{"formula": "Ge diffusion along the Σ5(310)[001] STGB in fcc Au", "xc": "RPBE", "remark": "the same calculation in r2SCAN missed its lab check; may depend on the cell's width", "migration activation energy E_m of interstitial(cy) Ge parallel to [001] [eV]": 0.35, "migration activation energy E_m of interstitial(cy) Ge parallel to [1-30] [eV]": 0.52}